Relaxed structures from a DFT study of the aqueous cleavage of the Si-Ge bond of Si(OH)2F-GeH3 (a cluster model of SiGe) by water; 3 further explicit waters

They can include metastable forms and fragments. Learned potentials proposed many of the starting structures.

The reactants' complex (1 F, 1 Ge, 13 H, 6 O and 1 Si atoms, singlet), relaxed in B3LYP-D4 in a continuum of water:
22
pbc="F F F"
O -1.395 1.525 -0.917
Si -1.883 0.464 0.217
O -1.263 -1.032 -0.007
F -3.491 0.388 -0.017
Ge -1.476 1.118 2.466
O 1.205 1.885 -1.284
O 1.22 -1.518 1.245
O 2.153 -0.678 -1.175
O -0.155 -1.615 -2.333
H -0.413 1.68 -1.046
H -0.926 -1.299 -0.917
H 0.044 1.256 2.687
H -2.017 0.064 3.452
H -2.143 2.472 2.773
H 1.603 2.393 -0.56
H 1.631 0.994 -1.241
H 1.329 -0.855 1.944
H 0.295 -1.403 0.936
H 3.072 -0.917 -1.368
H 1.965 -0.998 -0.256
H 0.76 -1.364 -2.06
H -0.114 -2.561 -2.539

The products' complex (1 F, 1 Ge, 13 H, 6 O and 1 Si atoms, singlet), relaxed in B3LYP-D4 in a continuum of water:
22
pbc="F F F"
O 0.817 1.228 2.563
Si -0.493 1.072 1.629
O -0.199 1.577 0.116
F -1.552 2.101 2.295
Ge 1.555 -1.113 -1.669
O -1.767 0.741 -1.938
O 2.937 -0.342 2.071
O -2.671 -1.273 -0.271
O -1.114 -0.421 1.717
H 1.613 0.659 2.38
H -0.781 1.299 -0.636
H 0.485 -1.606 -0.685
H 0.892 -0.344 -2.825
H 2.539 -0.177 -0.944
H -1.213 0.436 -2.676
H -2.382 1.385 -2.324
H -3.617 -1.171 -0.086
H 3.037 -0.439 1.11
H -2.465 -0.593 -0.953
H 2.33 -2.315 -2.239
H 3.774 0.051 2.367
H -1.724 -0.755 1

An intermediate (1 F, 1 Ge, 13 H, 6 O and 1 Si atoms, singlet), relaxed in B3LYP-D4 in a continuum of water:
22
pbc="F F F"
O -0.49 -1.055 -2.127
Si -0.885 -1.909 -0.82
O -1.976 -1.051 0.047
F -1.609 -3.229 -1.383
Ge 1.278 0.257 2.455
O 1.518 0.752 -2.093
O -2.061 1.693 -0.276
O 0.467 2.048 -0.034
O 0.352 -2.454 0.072
H 0.264 -0.412 -2.122
H -2.307 -1.391 0.893
H 0.405 0.227 3.782
H 1.27 -1.332 2.244
H 2.699 0.295 3.164
H 1.621 1.261 -2.915
H 2.397 0.382 -1.904
H -2.157 0.725 -0.117
H -2.564 2.125 0.432
H 0.89 1.602 -0.83
H -0.553 1.939 -0.127
H 0.684 -1.94 0.841
H 0.757 1.467 0.818
